Calculated properties

| Crystal | Space group | System | Theory | Near-Fermi-level density of states (DOS, window half-width ≈ 0.2 eV) [states/eV per atom] | Mean carrier speed at the Fermi energy [10⁵ m/s] |
|---|---|---|---|---|---|
| PdAl2 | Fm-3m | -0.5% biaxial strain in the (110) plane | optB88-vdW | 0.387 | 10.51 |